DFT results

crystal	case	method	result
gaseous Al(NMe2)2	name: bis(dimethylamido)aluminium	ωB97M-V//ωB97X-D3(BJ)	energy change of the cation on relaxation from the neutral geometry -0.95 eV; anion energy change on optimisation from the neutral molecule's geometry -0.37 eV
gaseous HCNH	name: iminomethyl radical	ωB97M-V//ωB97X-D3(BJ)	energy change of the cation on relaxation from the neutral geometry -1.86 eV
gaseous SbH2Ph	name: dihydrido(phenyl)antimony	ωB97M-V//ωB97X-D3(BJ)	energy change of the cation on relaxation from the neutral geometry -0.76 eV
gaseous ZrF(OH)2	name: fluorodihydroxozirconium	ωB97M-V//ωB97X-D3(BJ)	energy change of the cation on relaxation from the neutral geometry -0.26 eV; anion energy change on optimisation from the neutral molecule's geometry -0.06 eV
gaseous SiI(OMe)3	name: iodotrimethoxysilane	ωB97M-V//ωB97X-D3(BJ)	energy change of the cation on relaxation from the neutral geometry -0.58 eV
gaseous SnOI2	name: diiodooxotin	ωB97M-V//ωB97X-D3(BJ)	energy change of the cation on relaxation from the neutral geometry -0.41 eV; anion energy change on optimisation from the neutral molecule's geometry -1.26 eV
gaseous GaMe3(C2H4)	name: (ethylene)trimethylgallium	ωB97M-V//ωB97X-D3(BJ)	energy change of the cation on relaxation from the neutral geometry -1.03 eV
gaseous Mg(NMe2)2	name: bis(dimethylamido)magnesium	ωB97M-V//ωB97X-D3(BJ)	energy change of the cation on relaxation from the neutral geometry -0.24 eV